## ZrWN2 in P-6m2, #187
vdW-DF2 results
remark: doubtful
DOS within ~0.4 eV of E_F: 0.391 states/eV per atom

## ZrPd2Si2 in Cmc21, #36
r²SCAN+D3(BJ)-ATM+SOC results
remark: doubtful: it includes the strain energy of another functional's geometry
E_form: -0.83 eV per atom

## CaFeNiSi2 in I-4m2
PET-OMat-S (machine-learned potential) results
E_form: -0.56 eV per atom

## MgCd5Te6 in P-4m2, #115, neutral Cd_i, 24-atom host supercell
HSE06 results
calculated HOMO-LUMO gap: 0.000 eV

## RuRhFe2P4 in Pm, #6
MACE-MPA-0 (machine-learned potential) results
E_form: -0.58 eV per atom

## La2Ga2Sn in P4/mbm, Cd substituting for Sn, 1 in 6
MS0 results
DOS within ~0.4 eV of E_F: 0.599 states/eV per atom

## EuI2 in Pnma, (001) surface, 8.2 Å film
r2SCAN results
max. atomic spin moment m_s: 6.974 μB

## Al2BAs3 in I-4m2, #119, (100) surface, 3.8-Å-thick slab
PBEsol results
specific surface energy: 0.66 J m⁻²

## MnPt2Al in P4/mmm, #123
PBEsol results
remark: not the ground state; without LO-TO splitting
maximum zone-center phonon frequency (no LO-TO splitting): 350 cm⁻¹

## Cu5Zn6 in Immm, (010) surface, 9.4 Å film
SG4 results
remark: doubtful: it includes the strain energy of another functional's geometry
specific surface energy: 1.57 J m⁻²

## Co3Pd in P63/mmc, #194
PBEsol results
softest optical mode frequency at q = 0 (negative if unstable): 103.7 cm⁻¹

## PdNi2Si4 in R-3m, #166, (10-11) surface, 12.6-Å-thick slab
vdW-DF-cx results
remark: doubtful: it includes the strain energy of another functional's geometry
specific surface energy: 1.81 J m⁻²

## K4Ag2SbBi in Amm2, #38
PET-OMAD-S (machine-learned potential) results
θ_D from elastic constants: 155.8 K

## BaPtGe3 in I4mm, #107
r2SCAN results
DOS within ~0.4 eV of E_F: 0.326 states/eV per atom

## In3Al3S2Te4 in Cm, #8
r²SCAN+D3(BJ) results
mean atomic volume: 31.1 A^3/atom

## ZnCN2 in R-3m
LDA results
remark: doubtful
reciprocal of the direction-averaged inverse hole effective mass: 0.900 m0

## ZnIn11As10Sb2 in Fmm2, #42
HSE06 results
calculated max. energy gap near E_F: 0.254 eV
calculated HOMO-LUMO gap: 0.000 eV

## Hf2ZnSi in P21/m, #11, (100) surface, 9.9-Å-thick slab
HSE06 results
work function φ: 4.39 eV

## Y4AsTe3 in I4/mmm, #139
HSE06 results
remark: doubtful: it includes the strain energy of another functional's geometry
E_form: -1.61 eV per atom

## Pb3Cd3S5Se in P1, #1, neutral V_Cd (site 2 of 3), pure-element reservoirs, 24-atom supercell
LDA results
remark: doubtful: it includes the strain energy of another functional's geometry
defect formation energy: 2.28 eV

## Mo3Te4 in R-3, Br substituting for Te (3-fold site), 1 in 16
revTPSS results
remark: doubtful: it includes the strain energy of another functional's geometry
substitution energy: -0.54 eV

## TaNb2Fe8Al in P3m1, #156, Cu_Fe (site 2 of 4), sublattice concentration 1/24
r2SCAN results
substitution energy: 0.43 eV

## SrHfO3 in Ima2, #46
r2SCAN results
mean atomic volume: 14.9 A^3/atom

## NbVO5 in Pnma
r²SCAN+D3(BJ) results
E_form: -2.69 eV per atom